Calculated properties

formula	space group	case	functional	remark	result
initially unpassivated silicon (111), 2×2 adatom model with rest atoms, after adsorbing 15.6 hydrogen atoms per nm²	-	removal of one surface atom as SiH2(g), 1.53 nm² cell	rev-vdW-DF2//r²SCAN+rVV10	not checked against measurements; a rebuilt layer, which a real surface needn't reach; an upper bound	energy cost of removal at the easiest site found, with any ligands abstracted from the surface 2.66 eV
amorphous SiO₂ presenting 1.4 free OH per nm²	-	ligand transfer O* + CCl4 → O-CCl3* + Cl*, which hands Cl to a top Si atom (originally bonded to 4 O), 1.45 nm² cell	RPBE//r²SCAN+rVV10	not checked against measurements; one patch of a glass that a learned potential made; the saddle may be that of another motion; the site is in a strained three-membered ring; the surface is metastable, as it has a lower form	reaction barrier with respect to the adsorbed reactant 2.39 eV; transition-state energy vs. reactants at infinite separation 2.74 eV; activation barrier in the reverse direction 3.14 eV; overall barrier (largest rise from any state to a later one) 2.74 eV
F-terminated m-HfO₂(-111) (18.3 F nm⁻²)	-	reaction Hf* + F* + SiCl4(g) → HfCl* + SiFCl3(g) at a top Hf atom (originally bonded to already come out onto the surface, 6.3 Å from its site, and has 6 F), in a rebuilt form of the surface, 1.31 nm² cell	HSE06-D3(BJ)//r²SCAN+rVV10	not checked against measurements; the surface has many rebuilt forms, and lower ones may exist; the surface is metastable, as it has a lower form	energy of reaction for ligand uptake -0.31 eV
CH₃CHCHN(CH₃)CH₃(a) → N(CH₃)₂(a) + CH₃CHCH(a), NiSi(111), Ni/Si termination	-	-	harmonic transition-state theory on optB88-vdW//rev-vdW-DF2	the same calculation in rev-vdW-DF2 missed its lab check on barriers	log10 of the forward rate coefficient in s⁻¹ at 200 °C 6.1; log10 of the forward rate coefficient in s⁻¹ at 300 °C 7.5; log10 of the forward rate coefficient in s⁻¹ at 400 °C 8.5; log10 of the reverse reaction rate per site in s⁻¹ at unit coverages and 300 °C -3.7; log10 of the reaction probability per gas-surface collision at 300 °C 0.0
S in place of one Pt atom in the top plane of the Pt(111) surface	-	S relaxes off the site	r²SCAN+rVV10 on rescaled rev-vdW-DF2 geometries	the same calculation in rev-vdW-DF2 missed its lab check on pure metals; metastable, as the impurity lies lower away from the site	E_sub (S from H₂S(g) − H₂(g), Pt to Pt(s)) -0.52 eV; E_seg (vs. equivalent site 4.6 Å deep, negative when this site is preferred) -1.48 eV
amorphous InGaZnO₄	-	O atom (bonded to 3 In and 1 Zn; to 2 In and 1 Zn without the defect; 2.65 Å from the defect) at an O vacancy holding two H (charge 0; as two H on metals; the missing O was bonded to 2 In and 1 Zn; nearest metals In at 2.0 Å, In at 2.4 Å, Zn at 3.2 Å, Ga at 3.3 Å and Ga at 3.6 Å)	LAK on r²SCAN geometries	such values missed their lab check; a learned potential made the glass	NQCC C_Q for ¹⁷O 2.14 MHz
splitting of adsorbed MoI into molybdenum and iodine adatoms on the (110) face of molybdenum already covered with 14.3 silicon atoms per square nanometer	-	1.12 nm² cell	RPBE//rev-vdW-DF2	the surface itself rearranges; the layer rearranges into a higher form than its reference, and a lower one may exist; the top lies below the separated reactants or products	activation energy of the reverse reaction from the separately adsorbed products -0.34 eV; transition-state destabilisation relative to the clean surface, both energies referenced to the gas (positive = less stable) -0.18 eV
Au ad-cluster of 3 atoms on Ru(0001)	-	unreacted with the surface	RPBE	the same calculation in r2SCAN+rVV10 missed its lab check	energy of the heaped or upright form less the flat-lying form 0.79 eV
amorphous Si3N4 with 4.3 NH2 and 4.3 NH per nm²	-	reaction [CO2]H* + RuO4 → [CO2]ORuO2(OH)* at a full inhibitor layer of HCOOH (bound by HCOOH + NH2* → CHO2* + NH3; 4.3 per nm²), 1.16 nm² cell	optB88-vdW//r²SCAN+rVV10	not checked against measurements; its edge-sharing tetrahedra may be unusually reactive; one patch of a glass that a learned potential made; the slab has a lower form	ETS − E(separated reactants) 0.21 eV; energy barrier with respect to the adsorbed state 0.81 eV; energy of the adsorbed products relative to the separated reactants -1.92 eV
ferroelectric Pca21-phase Hf₀.₅Zr₀.₅O₂ with uncompensated V_O (3.12% of O sites)	-	stress-free, one quasi-random Hf16Zr16O62 cell, single domain, axis 1 the long one and 3 along the polarization as counted from fluorite	HSE06	not checked against measurements	e33 -1.60 C m⁻²; e31 -1.69 C m⁻²; e32 -1.53 C m⁻²; e15 -0.27 C m⁻²; e24 0.59 C m⁻²
Ir	-	-	LAK	not checked against measurements	areal ballistic conductance for transport normal to the (001) plane 1.99 ×10¹⁵ S/m²; areal ballistic conductance for transport normal to the (110) plane 1.98 ×10¹⁵ S/m²; areal ballistic conductance for transport normal to the (111) plane 1.86 ×10¹⁵ S/m²; ballistic conductance per area, mean over all planes 1.98 ×10¹⁵ S/m²
wurtzite AlN alloyed with In at 16.7% of cation sites, where In-containing and In-free basal cation planes alternate	-	stress-free, Al40In8N48 cell, single domain	r²SCAN	the same calculation in r2SCAN+rVV10 missed its lab check	d33 4.7 pm/V; d31 -2.1 pm/V; d15 -3.4 pm/V; thin-film piezoelectric coefficient d33,f along c, substrate-clamped 3.49 pm/V
amorphous multicomponent oxide with In, Ga and Zn cations in a mole ratio of 2:3:1	-	Ga atom (neighbours O at 1.80, 1.86, 1.89, 1.90 and 2.17 Å; nearest metal Zn at 2.84 Å; 2.58 Å from the defect) at interstitial H (charge 0; as H on metal; nearest metals Zn at 1.8 Å, Ga at 2.6 Å, Ga at 2.7 Å, Ga at 2.9 Å and Zn at 3.1 Å)	r²SCAN	a learned potential made the glass; this form is never the stable one in HSE06	atomic s spin population ρs in the PAW sphere -0.002 electrons; p component of the local spin magnetization in the PAW sphere -0.003 electrons; on-site d spin population (PAW sphere) -0.001 electrons
Mn substituting for Al at the Σ5 (310)[001] symmetric tilt grain boundary in L1_2-Al₃Sc	-	substituting for Al 1.2 Å from the boundary plane, one solute atom per 1.06 nm²	r²SCAN	not checked against measurements	segregation energy relative to a substitutional site in bulk Al₃Sc (negative = favorable segregation) -0.50 eV
rutile TiO2	-	(110) film at -0.5% biaxial strain, space group Imma, the ideal rutile cell's axes a ≤ b	r²SCAN+rVV10	this method missed its lab check; its symmetry isn't settled; r2SCAN+rVV10 missed a lab check of how strain shifts anatase's soft mode; undoped rutile TiO2 comes out much too soft	soft phonon frequency for polarization along a 104 cm-1; soft-mode frequency along the b axis 104 cm-1; soft-mode frequency along the c axis 91 cm-1; a-axis soft-mode contribution normalized to the a-axis ionic dielectric constant 0.67; relative weight of the soft mode in the phonon part of the permittivity (E ∥ b) 0.67; fractional soft-mode contribution to ε_ion along c 0.22
cleavage of fluorine from surface-bound SiHF, with SiH and F both staying adsorbed, on Mo₅Si₃(110) terminated by silicon	-	-	optB88-vdW//rev-vdW-DF2	the same calculation in rev-vdW-DF2 missed its lab check	ETS − EIS, with the adsorbed reactant as initial state 0.83 eV
bare Mo(110) versus α-cristobalite SiO2(101) with 4.9 single silanols per nm²	-	initial uptake of MoO2Cl2 after the inhibitor (dimethylamino)trimethylsilane (100 Pa; a full layer wherever it stays), precursor at 10 Pa	transition-state theory on optB88-vdW//r²SCAN+rVV10 (no better than guessing on published processes)	r2SCAN+rVV10 missed its lab check on sticking probabilities; first steps on ideal surfaces, not a film's selectivity; this approach missed its lab check on selectivity; uptake on Mo(110) may be too high; uptake on hydroxylated cristobalite may be too high	log10 of the uptake rate on Mo(110) over that on hydroxylated cristobalite (250 °C) 11.3; log10 of the uptake rate on Mo(110) over that on hydroxylated cristobalite (400 °C) 10.1; log10 of the uptake rate on Mo(110) over that on hydroxylated cristobalite (550 °C) 9.3
gas-phase reaction BCpCl2 → BCpCl + Cl	-	-	a collision-limit estimate on CCSD(T)//PBE0-D3(BJ)	not checked against measurements	log10 of an upper bound on the high-pressure rate constant in s⁻¹ at 200 °C -37.6; log10 of an upper bound on the high-pressure rate constant in s⁻¹ at 300 °C -28.1; log10 of an upper bound on the high-pressure rate constant in s⁻¹ at 400 °C -21.4
4H-SiC	P63mc	interstitial Fe, in its lowest form at each charge	DD-r²SCAN	not checked against measurements	(2+/+) double donor level above the valence band 0.99 eV; pressure coefficient of ε(+2/+1) − EV 26 meV/GPa; d[EC − ε(+2/+1)]/dP -23 meV/GPa
monoclinic ZrO₂	P2₁/c	oxygen divacancy (V_O–V_O), charge +1, spin 1/2, on the O site with 4 Zr at a mean 2.21 Å and the O site with 3 Zr at a mean 2.09 Å, about C1 symmetry, nucleus: Zr with 7 O at 2.05 to 2.28 Å, 6.3 Å from the atom with the most spin	r²SCAN on HSE06 geometries	hardly checked against measurements for such a metal; much of the isotropic part may be the PAW potential's error; the isotropic part is numerically unsure by about 3 MHz; the orbital term is left out, and may be large; the isotropic part lacks core polarization; in a test radical the isotropic part was over 25% off the all-electron value	⁹¹Zr isotropic hyperfine coupling constant -5.96 MHz
gas-phase dissociative ionization e⁻ + VCp2 → VCp + Cp⁺ + 2 e⁻	-	-	ωB97M-V//ωB97X-D3(BJ)	not checked against measurements	thermodynamic energy threshold E_thr at 0 K 13.44 eV
amorphous multicomponent oxide with In, Ga and Zn cations in a mole ratio of 1:1:2	-	O atom (bonded to 1 Ga and 3 Zn; 3.92 Å from the defect) at interstitial H (charge +1; as a hydroxyl; nearest metals Ga at 2.3 Å, Zn at 2.4 Å, Zn at 2.5 Å, Zn at 2.6 Å and In at 3.1 Å)	LAK on r²SCAN geometries	such values missed their lab check; a learned potential made the glass	NQCC C_Q for ¹⁷O 2.94 MHz
wurtzite AlN co-doped with Ti on 4.17% of cation sites and C on 4.17% of anion sites	-	stress-free, one quasi-random Al46Ti2C2N46 cell	LDA	the same calculation in r2SCAN+rVV10 missed its lab check	ion-clamped dielectric constant perpendicular to c 4.69; ε∞,∥ 5.08